Computed values

the reaction Ni(CH2CHCH2)(Cp)* → Ni(CH2CHCH)(Cp)* + H* on Si-terminated NiSi2(111) precovered with 15.6 Ni per nm² (1.15 nm² cell) was studied in harmonic transition-state theory on optB88-vdW//rev-vdW-DF2 (remark: the same calculation in rev-vdW-DF2 missed its lab check on clean surfaces' barriers; may be too fast, as any rise to the separated fragments isn't counted), where its log10 of the forward rate constant in s⁻¹ (200 °C) equals 1.8, its log10 of the forward rate constant in s⁻¹ (300 °C) equals 3.8, its log10 of the forward rate constant in s⁻¹ (400 °C) equals 5.1 and its log10 of the reaction probability per collision from the gas (300 °C) equals 0.0.